First-principles data

| crystal | system | method | Cl-Hf separation at the saddle point (bond formed in the reaction) [Å] | Al-F separation at the saddle point (bond formed in the reaction) [Å] | r(Al-Cl) at the TS, bond broken [Å] | r(F-Hf) at the TS, bond broken [Å] | minimum possible magnitude of the TS imaginary frequency [1/cm] |
|---|---|---|---|---|---|---|---|
| HfF4(100) surface | ligand transfer F* + AlCl3 → Cl* + AlFCl2, which hands Cl to a top Hf atom (originally bonded to 6 F), 1.52 nm² cell | r2SCAN+rVV10 | 2.52 | 2.34 | 2.33 | 1.97 | 74 |